zinc-blende AlAs [F-43m], (110) surface, 18.1 Å film by GGA-PBEsol => CBM depth below vacuum 4.50 eV [measured: AlAs (F-43m): electron affinity = 3.5 eV (approximate value)]
MoWS2Te2 [P-6m2, #187], neutral H at an interstitial site (H_i), under -0.75% of biaxial strain in the (0001) plane (on the ordered crystal's own axes), 24-atom cell, from the pure elements by optB88-vdW (remark: doubtful: it includes the strain energy of another functional's geometry) => E_f 0.23 eV
HfZrSe2Te2 [P-3m1], neutral Se vacancy, 24-atom cell by optB88-vdW => electronic DOS in a window of about ±0.4 eV centered on the Fermi energy 0.484 states/eV per atom
ordered CdSe0.5Te0.5 [P-4m2, #115], substitutional P on the Se site (PSe), 1 in 8 by GGA-PBE => unit cell dimension a 4.511 Å, c-axis length 6.407 Å, mean dopant–neighbour distance over the 4 closest atoms 2.533 Å, volumetric strain based on volume per atom -1.009 %
IrPd2NiGe2 [P21/m, #11], (010) slab, 5.7 Å film by GGA-PBE => mean nearest-neighbour distance 2.437 Å, z_max − z_min of the slab's atomic positions 4.016 Å, shortest interatomic distance 2.349 Å
BaIr2P2 [I4/mmm], (101) surface, 3.8 Å film by GGA-PBE => work function φ 4.46 eV
low-temperature Mn4Al11, substitutional Cr on the Mn site (CrMn) (site 1 of 2), 1 in 8 by BLYP (remark: doubtful: the moment doesn't fit the electron count, so bands are partly filled on this k-mesh) => cell spin magnetic moment 3.109 Bohr magnetons, largest on-site spin moment 1.187 Bohr magnetons
BaCoNiAs2 [I-4m2, #119], (100) slab, 4.0 Å film by DFT-LDA (remark: doubtful: it includes the strain energy of another functional's geometry) => γ_surf 1.13 J/m²
CsCl-type CsI [Pm-3m, #221], (110) slab, 12.7 Å film by PET-OMAD-S (machine-learned potential) => γ_surf 0.11 J/m²
Y2Se3 [R-3m, #166], freestanding sheet, 2 layers by PBE+D3(BJ) => mean nearest-neighbour distance 2.789 Å, thickness d from the bottommost to the topmost atom 15.97 Å, mean spacing of neighbouring layers 9.488 Å
AgCu2Sn [Pmn21] by r²SCAN => electronic DOS in a window of about ±0.4 eV centered on the Fermi energy 0.255 states/eV per atom
orthorhombic PtSi, (001) slab, 5.9 Å film by PET-OMAD-S (machine-learned potential) => γ_surf 1.62 J/m²
ZrBeSi [P63/mmc, #194], (11-20) slab, 3.7 Å film by DFT-LDA (remark: doubtful: it includes the strain energy of another functional's geometry) => γ_surf 2.70 J/m²
ordered W0.5Mo0.5O3 [Pc, #7], substitutional Cl on the O site (ClO) (site 3 of 6), 4.17% Cl by TPSS => calculated widest gap in the density of states around EF 1.203 eV, calculated energy of the lowest unoccupied state relative to the highest occupied state 0.000 eV
HfMoN2 [P-6m2] by AM05 => electronic DOS in a window of about ±0.2 eV centered on the Fermi energy 0.278 states/eV per atom, average electron speed at the Fermi level 2.385 10⁵ m/s
2H-CuInO2 [P63/mmc, #194], (11-20) slab, 8.2 Å film by DFT-LDA => CBM depth below vacuum 4.54 eV